{"compound": "Ti₃HfSi₂Ge₂", "space_group": "Pm, no. 6", "system": "-1.5% biaxial strain in the (001) plane", "method": "DFT (r2SCAN)", "unit-cell edge length a [Å]": 5.030, "length of lattice vector b [Å]": 3.659, "length of lattice vector c [Å]": 6.809, "density ρ [g/cm³]": 6.936, "mean nearest-neighbor separation [Å]": 2.522, "minimum distance from Ge to its nearest neighbors [Å]": 2.548}
{"compound": "Si₈C₅Ge₃", "space_group": "Pm, no. 6", "system": "at 5 GPa", "method": "DFT (PBE)", "calculated VBM–CBM gap [eV]": 0.00}